Simulation summary

r2SCAN ΔSCF on r2SCAN+rVV10 geometries predicts that a C atom (in a molecule with no bond to the surface; bonded to 3 H and Si; one of 3 alike) of intact adsorbed SiMe3Cl on amorphous SiO2 with 4.1 OH per nm² (coverage 0.69 per nm²) (remark: not checked against measurements; one small patch, and a learned potential made the glass; the surface is metastable, as it has a lower form) has a shift of the carbon 1s binding energy from that of carbon bonded to 3 H and one Si in trimethylsilyl chloride vapour of -0.66 eV, an initial-state part of the C 1s shift (relative to C bonded to 3 H and Si in gaseous SiMe3Cl) of 0.25 eV and a final-state (screening) part of the C 1s shift (relative to C bonded to 3 H and Si in gaseous SiMe3Cl) of -0.91 eV.
ωB97M-V//PBE0-D3(BJ) gives the gas-phase reaction SiMe3(NEtMe) → SiMe3(NHMe) + C2H4 (remark: not checked against measurements) an enthalpy of activation at 298 K (one step) of 273.4 kJ mol⁻¹, a Gibbs free energy of activation at 298 K and 1 bar (one step) of 275 kJ mol⁻¹, a Gibbs free energy of activation at 500 K and 1 bar (one step) of 275 kJ mol⁻¹ and a Gibbs free energy of activation at 700 K and 1 bar (one step) of 276 kJ mol⁻¹.
one-shot HSE06 on r2SCAN+rVV10 orbitals and geometries predicts that an isolated slab with 5 metal-atom layers built from bulk P21/c HfO2 in the (111) orientation (1 O removed per 49 Å² of each surface, with 2 F added in place of each) (remark: not checked against measurements; the k-mesh can miss a band edge) has a mean ionization potential (IP) of the top and bottom surfaces of 8.66 eV, an electron affinity referenced to the mean vacuum level of the two surfaces of 2.85 eV and a theoretical band-gap energy (counting any surface states) of 5.8 eV.
r2SCAN meta-GGA predicts that an O atom (bonded to 2 Ga and 2 Zn; to 1 Ga and 2 Zn without the defect; 3.53 Å from the defect) at an O vacancy (charge 0; the missing O was bonded to 2 Ga and 2 Zn; nearest metals Ga at 1.4 Å, Zn at 1.6 Å, Zn at 2.3 Å, Ga at 2.4 Å and Zn at 3.5 Å) in amorphous InGaZnO4 (remark: not checked against measurements; a learned potential made the glass; with the core hole its sign may differ) has an O 1s BE shift (initial state only) vs. mean O BE of the defect-free film of 0.40 eV and a change in the atom's initial-state O 1s binding energy on introducing the defect of 0.03 eV.
HSE06 hybrid DFT gives one F atom replacing one O atom in amorphous Ga-Zn oxide (Ga:Zn atomic ratio 1:5) (site: O, original bonds: Zn 1.90/1.95/1.99/2.06 Å, Fermi level: CBM, reference states: ½F2 and ½O2) (remark: a learned potential made the glass; not checked against measurements; one site in one model) a defect formation energy, q = +1 of -0.29 eV.
rev-vdW-DF2 predicts that Ti(CH3CH(CH2)CH3)F3 adsorbed on Al-terminated γ-TiAl(110) has an adsorbate net charge from Bader charge analysis of -1.88 e, an adsorption-induced work function shift Δφ for a surface area of 1.37 nm² per adsorbate of -0.20 eV and a wavenumber of the stiffest harmonic adsorbate mode of 3032 1/cm.
ωB97M-V/C-PCM//B3LYP-D4 gives the aqueous WO2(OH)-OWO2OH + HF + H3O⁺ reaction (W–O cleavage, WO3 cluster model) (microsolvated by 3 additional H2O, c(preassociated etchant) = 1 mol/L, entering ligand first adds to the metal center) (remark: this method missed its lab check; the metal has fewer neighbors than in many solids, so may react far more easily than its film; the metal may hold too few waters; ωB97M-V's barriers on metals are below measured ones; forms with a further bridge, which can be much lower, were left out) a largest free energy barrier at 25 °C measured from the reactants or any preceding minimum of 55.0 kJ mol⁻¹ and a decadic logarithm of the Eyring–Polanyi rate per bond in s⁻¹ at 25 °C with the pre-formed etchant complex at 1 mol dm⁻³ of 3.2.
optB88-vdW//rev-vdW-DF2 predicts that SiH2I(ads) → SiH2(ads) + I(ads) on Ni-terminated δ-Ni2Si(100) (axes b < a < c) (remark: the same calculation in rev-vdW-DF2 missed its lab check; a pose with a barely broken bond is lower) has a reaction barrier measured from the adsorbed reactant of 0.34 eV.
r2SCAN meta-GGA gives Al at the Σ5 (210)[001] symmetric tilt grain boundary in fcc Rh (1.24 solute atoms per nm²) (remark: this method missed its lab check) a segregation energy at the most favorable segregation site, referenced to the lowest-energy bulk Rh site (negative means segregation is favorable) of -0.28 eV.
ωB97M-V/SMD//B3LYP-D4 gives the Si(NHSiH3)F2-NHSiH3 + H3O⁺ acid hydrolysis reaction in water (Si–N cleavage, silicon nitride cluster model) (associative pathway, 3 additional explicit waters, etchant concentration 1 mol/L) (remark: this method missed its lab check; ωB97M-V's Si-N barriers are far below those from measured etch rates) a largest free energy barrier at 25 °C measured from the reactants or any preceding minimum of 59.0 kJ mol⁻¹, a log10 of the Eyring rate constant per bond (s⁻¹) at 25 °C and 1 M etchant of 2.5 and a log_10 of the per-bond second-order Eyring rate constant (M⁻¹ s⁻¹) at 25 °C in the dilute limit of 2.5.
r2SCAN meta-GGA gives Au solute atom at the [001] symmetric tilt Σ5 (210) grain boundary in face-centred cubic Cu (substitutional at a Cu site 1.1 Å from the GB plane, one solute per 0.86 nm²) (remark: this method missed its lab check) an impurity segregation energy with respect to the substitutional position in bulk Cu (negative = attractive) of -0.10 eV.
B2GP-PLYP-D3(BJ)//ωB97X-D3(BJ) predicts that the IrO(OH)2 + O⁺ + 2e⁻ channel in the electron ionization of gas-phase IrO2(OH)2 (remark: not checked against measurements) has a thermochemical threshold at 0 K of 16.91 eV.
harmonic transition-state theory on RPBE//rev-vdW-DF2 predicts that the reaction cyclo[CH(SiCl3)CHCHCHCH]* → cyclo[CH(SiCl2)CHCHCHCH]* + Cl* on Si-terminated TiSi(210) (axes b < c < a) has a log10 of the site-normalized backward rate constant in s⁻¹ at unit coverages, 300 °C of -9.5 and a log10 of the reaction probability per gas-surface collision at 300 °C of -20.3.
ωB97M-V/SMD//B3LYP-D4 predicts that Ge–Te bond cleavage in GeH2(OH)-TeGeH3 (a cluster model of GeTe) by OH⁻ in aqueous solution (with 3 extra water molecules treated explicitly, 1 mol L⁻¹ etchant, direct pathway involving no adduct) (remark: this method missed its lab check; the change with temperature is unreliable) has a largest free energy barrier at 80 °C measured from the reactants or any preceding minimum of 58.4 kJ mol⁻¹ and a log10 of the Eyring rate constant per bond (s⁻¹) at 80 °C and 1 M etchant of 4.2.
HSE06 hybrid DFT gives a H-on-S substitution in CdI2-type HfS2 (remark: a further charge may be stable; this method missed its lab check) a most positive thermodynamically stable charge state of 1 e and a q_min (lowest stable charge state) of 0.00 e.
rev-vdW-DF2 predicts that an adlayer of cod on Al-terminated θ-CuAl2(001) (1.46 nm² cell, cod: 1,5-cyclooctadiene) (remark: the surface itself rearranges; a forced packing, past saturation) has a work function Φ at 4.1 nm⁻² of 4.22 eV, a layer-averaged Bader charge of the adsorbates at a surface density of 4.1 nm⁻² of -1.27 e, a work function Φ at 4.8 nm⁻² of 4.10 eV and a layer-averaged Bader charge of the adsorbates at a surface density of 4.8 nm⁻² of -1.31 e.
r2SCAN with a full core hole predicts that an O atom (of a hydroxyl; neighbours Zn at 2.06 Å (which has 5 O), Ga at 2.08 Å (5 O), In at 2.12 Å (6 O); H at 0.997 Å; 1.0 Å from the defect) at interstitial H (charge +1; as a hydroxyl; nearest metals Zn at 2.5 Å, Ga at 2.5 Å, In at 2.6 Å, Ga at 2.7 Å and In at 2.8 Å) in amorphous mixed oxide of indium, gallium and zinc in the atomic proportions 2:1:1 (remark: such values missed their lab check; a learned potential made the glass) has an oxygen K-edge absorption threshold shift ΔE relative to the same atom in the absence of the defect of 2.05 eV and an O K-edge XANES centroid shift (same atom, with defect minus without) of 0.83 eV.
r2SCAN+rVV10 predicts that TiN (100) surface, bare before adsorption, with 16.8 × 10¹⁴ Cl atoms/cm² adsorbed (A = 0.71 nm² per surface cell) (remark: a rebuilt layer, which a real surface needn't reach; the slab may be too thin) has a work function of 6.25 eV and a work function shift with respect to the unmodified surface of 3.45 eV.
HSE06-D3(BJ)//r2SCAN+rVV10 with a CCSD(T) cluster correction gives the reaction N-H* + SiH3(NiPr2) → N-SiH2(NiPr2)* + H2 (first ligand exchange) on (0001)-oriented beta-Si3N4 with surface concentrations of 6.0 NH2/nm2 and 6.0 NH/nm2 (lateral cell size 1.50 nm²) (remark: r2SCAN+rVV10 missed its lab check on barriers; a higher saddle may lie on the way) an intrinsic activation energy (adsorbed state to transition state) of 1.61 eV, an E_TS relative to the separated reactants of 1.01 eV, a reverse activation energy relative to the adsorbed products of 2.17 eV and an overall energy barrier including desorption (largest rise from any state to a subsequent one) of 1.61 eV.
harmonic transition-state theory on optB88-vdW//rev-vdW-DF2 predicts that the reaction Ir(C2H4)(Cp)* → Ir(Cp)* + C2H4* on Ir(211) (remark: the same calculation in rev-vdW-DF2 missed its lab check on barriers) has a decadic logarithm of the forward rate coefficient in s⁻¹ at 200 °C of 10.9, a decadic logarithm of the forward rate coefficient in s⁻¹ at 300 °C of 11.4, a decadic logarithm of the forward rate coefficient in s⁻¹ at 400 °C of 11.7 and a log10 of the site-normalized backward rate constant in s⁻¹ at unit coverages, 300 °C of 2.3.
LC-ωPBE-D3(BJ)/SMD//B3LYP-D4 predicts that the aqueous cleavage of the Si-N bond of Si(NH2)F2-N(SiH3)2 (a cluster model of silicon nitride) by F⁻ (3 further explicit waters, etchant at 1 mol/L, associative path) (remark: this method missed its lab check) has a ΔG(separated reactants → reactant complex) at 25 °C of 28.8 kJ mol⁻¹, a free energy of the Si–F bond-forming transition state TS1 relative to the isolated reactants at 25 °C of 48.4 kJ mol⁻¹, a free-energy difference at 25 °C (first intermediate, an adduct, minus separated reactants) of -6.1 kJ mol⁻¹, a relative Gibbs energy of TS2 at 25 °C (forming Si–O bond, 2 H transfers, separated reactants = 0) of 52.0 kJ mol⁻¹, a second-intermediate free energy referenced to the free reactants (adduct, 25 °C) of -33.8 kJ mol⁻¹ and a Gibbs free energy of the third intermediate (adduct) relative to the separated reactants at 25 °C of 27.5 kJ mol⁻¹.
PBE0-D3(BJ)//ωB97X-D3(BJ) predicts that the gas-phase dissociative electron attachment e⁻ + AlHEt2 → AlEt2 + H⁻ (remark: not checked against measurements) has a thermochemical threshold at 0 K of 2.80 eV.
scalar-relativistic r2SCAN predicts that an isolated neutral Si–Ar atom pair (lowest state found, V(r)/(Z_1Z_2e²/4πε_0r)) (remark: not checked against measurements) has a screening function φ(2.8 Å) of -1.53e-05.
r2SCAN meta-GGA gives the Σ7 (21-30)[0001] symmetric tilt grain boundary in hcp Os (remark: this method missed its lab check) a grain boundary energy of 2.336 J/m^2 and an interface excess volume per area of 0.27 Å.